{"formula": "ordered Hf0.25Zr0.25Ti0.5N", "sg": "P4mm", "case": "(110)-oriented surface, 8.8 Å thin film", "xc": "DFT-PBEsol", "density of states within about 0.2 eV of the Fermi level [states/eV per atom]": 0.481}
{"formula": "LaAu2AgAl2", "sg": "P-3m1", "xc": "PET-OMAD-S (machine-learned potential)", "bulk modulus [GPa]": 92}
{"formula": "Sc3Sn3Si2", "sg": "P-62m", "xc": "PET-OMAD-S (machine-learned potential)", "elastic constant C44 [GPa]": 29.76, "highest zone-centre vibration of the computed cell [cm⁻¹]": 280.9, "Poisson's ratio (Hill average)": 0.360, "longitudinal speed of sound in a polycrystal [km/s]": 4.297, "transverse speed of sound in a polycrystal [km/s]": 2.011, "elastic Debye temperature [K]": 246.3}
{"formula": "NbW2Mo4", "sg": "I4mm", "case": "(110)-oriented surface, 11.1 Å thin film", "xc": "r²SCAN+SOC", "remark": "doubtful", "density of states within about 0.2 eV of the Fermi level [states/eV per atom]": 0.663}
{"formula": "Hf2ZrIrAu2Al3", "sg": "Amm2", "case": "(010)-oriented surface, 11.6 Å thin film", "xc": "WC", "remark": "doubtful: it includes the strain energy of another functional's geometry", "surface energy [J/m2]": 2.1}
{"formula": "Sc6IrCo5", "sg": "Cmmm", "case": "(010) surface, 13.1 Å film", "xc": "BEEF-vdW", "remark": "doubtful: it includes the strain energy of another functional's geometry", "surface energy [J/m2]": 1.8}
{"formula": "cobalt distannide (CoSn2)", "case": "thin film exposing the (100) face, thickness of about 13 Å, with substitution of the outermost Sn by Zr", "xc": "hybrid DFT (HSE06)", "calculated band gap [eV]": 0.0}
{"formula": "BaLa5Sb6", "sg": "C2/m", "xc": "hybrid DFT (HSE06)", "remark": "doubtful: it includes the strain energy of another functional's geometry", "formation energy [eV/atom]": -1.4}
{"formula": "rock-salt MnN", "sg": "Fm-3m", "case": "Pb substituting for Mn, 1 in 16", "xc": "HSEsol", "remark": "not the ground state", "density of states within about 0.4 eV of the Fermi level [states/eV per atom]": 0.217, "spin polarisation near the Fermi level [%]": 85.21, "largest spin moment on one atom [μB]": 3.892}
{"formula": "HfIrIn", "sg": "P-62m", "xc": "PET-MAD-S 1.6 (machine-learned potential)", "bulk modulus [GPa]": 153}
{"formula": "Sr2RuH6", "sg": "Fm-3m", "case": "(111)-oriented surface, 13.0 Å thin film", "xc": "hybrid DFT (HSE06)", "distance between the film's outermost nuclei [Å]": 10.75, "shortest distance between two atoms [Å]": 1.716}
{"formula": "Ti2SbTe2", "sg": "R-3m", "case": "2D slab, layer count 1", "xc": "r²SCAN+D3(BJ)", "formation energy [eV/atom]": -0.6}
{"formula": "sodium hydrosulfide (NaHS)", "sg": "R3m", "case": "(11-20)-oriented surface, 6.6 Å thin film", "xc": "DFT (r2SCAN)", "surface energy [J/m2]": 0.3}
{"formula": "Hf3Zr2C2N3", "sg": "Cm", "xc": "hybrid DFT (HSE06)", "density of states within about 0.4 eV of the Fermi level [states/eV per atom]": 0.203}
{"formula": "Sc4AgZnGa2", "sg": "R-3m", "case": "neutral v_Sc (8-fold site), 32-atom host supercell", "xc": "DFT (r2SCAN)", "density of states within about 0.4 eV of the Fermi level [states/eV per atom]": 0.649}
{"formula": "Mg2YPd3", "sg": "P4/mmm", "case": "neutral v_Y, 24-atom host supercell", "xc": "DFT (LDA)", "density of states within about 0.4 eV of the Fermi level [states/eV per atom]": 0.413}